First-principles data

r2SCAN meta-GGA gives Mn2Ge (#189) a magnetic moment of 2.09 μ_B/atom.
r2SCAN meta-GGA predicts that Na2Pt3Sb (#194) has a volume of 18.8 A^3/atom.
r2SCAN meta-GGA predicts that pyrochlore neodymium zirconate (remark: 4f moments left out) has a magnetic moment of 0.00 μ_B/atom.
r2SCAN meta-GGA gives Li4Au2InSn (#160) a width of the transparency window above the lowest plasmon of 0.00 eV, a hyperbolic bandwidth of 0.00 eV, a CIELAB chroma C*ab of 59, a L* of 89, an a* of -10 and a b* color value (+ yellow, − blue) of 58.
r2SCAN+U gives Ba2CuTaO6 (#225) a volume of 13.1 A^3/atom.
HSE06 hybrid DFT gives MgAs2O6 (#162) a calculated direct band gap of 5.61 eV, a crystallographic density Dx of 5.02 g/cc and an energy relative to competing phases of -38 meV/atom.
harmonic phonons in HSE06 (with PBEsol+U's Born charges) predicts that Sr2Ir3O8 (#12) (element: Sr) has a lowest HSE06 optical phonon frequency at Γ (negative if imaginary) of 119 1/cm, a HSE06 hybrid-functional frequency of the top Gamma-point mode excluding the LO shift of 687 1/cm, a wavenumber of the softest cell-doubling phonon with the HSE06 hybrid functional (negative when imaginary) of 45 1/cm, a minimum phonon frequency ω_min from the HSE06 hybrid functional (negative if imaginary, otherwise 0) of 0 1/cm, a maximum phonon frequency (HSE06) of 697 1/cm and an average phonon frequency (HSE06) of 364 1/cm.
r2SCAN meta-GGA predicts that Be16BC7 (Fm-3m) has a bulk elastic modulus of 198 GPa.